Within r2SCAN+rVV10, monoclinic rubidium uranium sulfide Rb5US5 in C2/m is found to have a magnetic moment per atom of 0.00 μB per atom.
Within DFT (r2SCAN), monoclinic CsFO3U in P21/m is found to have an E_form of -3.17 eV/atom.
triclinic C16H13IOSe in P-1 was studied in r2SCAN+rVV10, where its mean atoms-in-molecules (AIM) basin volume for C equals 10.6 Å^3, its mean atoms-in-molecules (AIM) basin volume for H equals 6.6 Å^3, its mean atoms-in-molecules (AIM) basin volume for O equals 13.9 Å^3, its mean atoms-in-molecules (AIM) basin volume for Se equals 29.9 Å^3 and its mean atoms-in-molecules (AIM) basin volume for I equals 43.9 Å^3.
monoclinic BiGeRbS4 in P21/c was studied in r2SCAN+rVV10, where its E_form equals -0.77 eV/atom.
monoclinic lanthanum magnesium nitride La8MgN5 in C2/m was studied in DFT (r2SCAN), where its volume dependence of the magnetic moment, ∂ln m/∂ln V equals 1.74 and its bulk modulus equals 58.0 GPa.
orthorhombic Zr-Ir-Pt compound Zr2IrPt5 in Pbam was studied in DFT (r2SCAN), where its density of states at the Fermi energy including spin-orbit interaction equals 0.43 per eV per atom and its cohesive energy with SOC equals 6.44 eV/atom.
Within DFT (r2SCAN), monoclinic B6Dy4O15 in C2/c (remark: 4f levels left out) is found to have a formation energy relative to the convex hull of 30 meV/atom and a mass density of 6.69 g/cc.
Within DFT (r2SCAN), monoclinic V-W-Mo compound V2W2Mo3 in C2/m is found to have a 450 nm reflectance of 57 %, a 550 nm reflectance of 57 %, a 633 nm reflectance of 60 % and a 650 nm reflectance of 61 %.